Calculated properties

Crystal	Space group	Method	Remark	Result
CoSbAsO6	P-31c	r²SCAN+U	-	average spin moment m_s per Co site including the moments it induces 3 μ_B
patronite VS4	-	r2SCAN	-	average spin moment m_s per V site including the moments it induces 0.61 μ_B
Co2Sn3	P63/mmc	r2SCAN	-	average spin moment m_s per Co site including the moments it induces 0.86 μ_B
MnFe2Cl8	C2/m	r²SCAN+U+rVV10	-	average spin moment m_s per Mn site including the moments it induces 5 μ_B; average spin moment m_s per Fe site including the moments it induces 5 μ_B
MgNb4VO12	P1	r²SCAN+U	-	average spin moment m_s per V site including the moments it induces 3 μ_B
OsBr2Cl2	Cmmm	r²SCAN+rVV10	-	average spin moment m_s per Os site including the moments it induces 2 μ_B
BiNi2BP2O10	P21/m	r²SCAN+U	-	average spin moment m_s per Ni site including the moments it induces 2 μ_B
FeV4O12	P1	r²SCAN+U	-	average spin moment m_s per Fe site including the moments it induces 4 μ_B
MnAlSiO5	Pnnm	r²SCAN+U	-	average spin moment m_s per Mn site including the moments it induces 4 μ_B
A-site-ordered spinel CuInCr4S8	-	r2SCAN	-	average spin moment m_s per Cr site including the moments it induces 3 μ_B
SrAlRuO6	P312	r2SCAN	-	average spin moment m_s per Ru site including the moments it induces 1 μ_B
K2NiF4-type Rb2NiF4	-	r²SCAN+U	-	average spin moment m_s per Ni site including the moments it induces 2 μ_B
Al2TiI2Br6	C2/m	r²SCAN+U+rVV10	-	average spin moment m_s per Ti site including the moments it induces 2 μ_B
Rb2KWF6	Fm-3m	r²SCAN+U	-	average spin moment m_s per W site including the moments it induces 3 μ_B
GaRuO4	P21/c	r2SCAN	-	average spin moment m_s per Ru site including the moments it induces 2.61 μ_B
Sr6Fe(CN2)2N3	P21212	r2SCAN	With all its spins parallel, the crystal lies 50 meV per spin above this order in r2SCAN, which is far more than in the model. So its spins don't follow the model, and none of these values can be relied on	average spin moment m_s per Fe site including the moments it induces 2.99 μ_B